crystal & system & functional & remark & result \\
\hline
elementary step SiI$_{2}$CH$_{3}$* + * → SiICH$_{3}$* + I* on tetragonal WSi$_{2}$(112) with Si termination & - & harmonic transition-state theory on r2SCAN+rVV10//rev-vdW-DF2 & the same calculation in rev-vdW-DF2 missed its lab check on barriers & lg(k$_{fwd}$/s⁻¹) at 200 °C 8.3; lg(k$_{fwd}$/s⁻¹) at 300 °C 9.0; lg(k$_{fwd}$/s⁻¹) at 400 °C 9.5; 300 °C reverse rate constant per site at unit coverages, log10(k/s⁻¹) 4.2 \\
the gas-phase dissociative ionization e⁻ + CF3NF2 → CF3⁺ + NF2 + 2 e⁻ & parent molecule: pentafluoromethylamine & PBE0-D3(BJ)//ωB97X-D3(BJ) & - & thermodynamic threshold energy at 0 K 11.54 eV \\